Simulation summary

| Compound | Symmetry | Functional | ħω_p [eV] | Fermi-surface rms average of v<sub>F</sub> [×10⁵ m/s] | λ × ρ<sub>0</sub> [×10⁻¹⁶ Ω m²] | Lowest Drude plasma frequency [eV] | ħω_p (max) [eV] | Best-axis ρλ [×10⁻¹⁶ Ω m²] |
|---|---|---|---|---|---|---|---|---|
| Y<sub>8</sub>PtZn<sub>2</sub> | C2/m | r2SCAN | 2.02 | 2.41 | 31.4 | 1.90 | 2.19 | 27.3 |
| CaRh<sub>2</sub>GaSn | P4/nmm | r2SCAN | 3.80 | 4.81 | 17.2 | 3.23 | 4.06 | 15.2 |
| ZrTi7Ni5 | Imm2 | r2SCAN | 1.90 | 1.32 | 19.3 | 1.76 | 2.04 | 16.5 |
| ScIn<sub>2</sub> | Pnma | r2SCAN | 3.46 | 3.90 | 17.6 | 2.86 | 3.77 | 14.8 |
| YCoSi<sub>2</sub> | Cmcm | r2SCAN | 4.66 | 5.53 | 12.9 | 2.76 | 5.74 | 8.68 |
| IrPdBi<sub>6</sub> | R-3 | r2SCAN+rVV10 | 4.31 | 6.12 | 17.2 | 3.83 | 4.53 | 15.8 |
| Ca<sub>4</sub>PdAu<sub>3</sub> | Pmm2 | r2SCAN | 4.05 | 6.20 | 20.2 | 3.33 | 4.92 | 14.3 |
| Ca<sub>2</sub>Pt<sub>3</sub>CuGa<sub>4</sub> | P-4m2 | r2SCAN | 4.88 | 6.09 | 13.2 | 3.74 | 5.36 | 10.6 |